crystal  system  functional  remark  adsorption-induced change in the spin magnetic moment of the ferromagnetic slab [μB per molecule]
clean nickel (111) surface  ordered monolayer of the thiol C11H25NS (R-SH → RS* + ½ H2, R = 11-aminoundecyl), 5.5 molecules per nm², 2 per cell  optB88-vdW on rev-vdW-DF2 geometries  not checked against measurements; uncertain by about 0.2 μB  -0.3
clean cobalt (0001) surface  ordered monolayer of the carboxylic acid C13H23F3O2 (R-COOH → RCOO* + ½ H2, R = 12,12,12-trifluorododecyl), 4.76 molecules per nm², 1 per cell  optB88-vdW on rev-vdW-DF2 geometries  not checked against measurements; uncertain by about 0.2 μB  -0.1